At the DFT-LDA level, the TlHBr2 (100) surface in I4/mcm (14.7 Å thick layer) (remark: doubtful: it includes the strain energy of another functional's geometry) shows a specific surface energy of 0.22 J/m2.
According to r²SCAN, the CoPt2Al4 (0001) surface in R-3m (20.3 Å thick layer) has a specific surface energy of 1.52 J/m2.